crystal & space group & case & theory & density of states within about 0.4 eV of the Fermi level [states/eV per atom] \\
\hline
copper (Cu) & Fm-3m & C_i[0] center, 27-atom simulation cell & PBE+D3 & 0.316 \\